When Hg$_2$Cs (Imma, No. 74) is calculated with r2SCAN, the elastic constant (C11) is 19.4 GPa, the elastic constant (C12) is 9.6 GPa, the elastic constant (C13) is 13.0 GPa, the elastic constant (C22) is 17.8 GPa, the elastic constant (C23) is 7.7 GPa and the elastic constant (C33) is 13.5 GPa.